Simulation summary

K on Ti's site in Ti2AlN (P63/mmc) was studied in PBEsol on r²SCAN geometries (remark: not checked against measurements), where its defect formation energy of dissolved K, chemical potentials fixed by bulk K and bulk Ti equals 6.03 eV.